Simulation summary

According to PBEsol, the (111) surface of Cs2GeCl6 in Fm-3m (11.8 Å film) has an electron affinity of 4.3 eV. At the PBEsol level, the (10-10) surface of wurtzite AlP in P63mc (6.7 Å film) shows an electron affinity of 4.0 eV. At the r²SCAN+D4 level, a (11-20)-oriented wurtzite MgO surface (slab thickness = 9.9 Å) shows an electron affinity of 2.1 eV. In the lab, MgO (Fm-3m) shows an electron affinity of 0.85 eV. At the RPBE level, a (110)-oriented rock-salt PbSe surface (slab thickness = 10.7 Å) shows an electron affinity of 4.2 eV. Experiment gives PbSe (Fm-3m) an electron affinity of 4.2 eV. According to rev-vdW-DF2, a (110)-oriented GeS<sub>2</sub>-II surface (slab thickness = 5.9 Å) has an electron affinity of 4.4 eV. At the PBE level, a (010)-oriented As1 Ga1 In1 P1 surface in Cm, monoclinic (slab thickness = 4.1 Å) shows an electron affinity of 3.4 eV. According to PBEsol, a (11-20)-oriented S1 Se1 Zn2 surface in P3m1, trigonal (slab thickness = 3.9 Å) has an electron affinity of 3.2 eV. According to PBEsol, a (001)-oriented Hf2 Mg1 O5 surface in Cmcm, orthorhombic (slab thickness = 15.5 Å) has an electron affinity of 1.8 eV.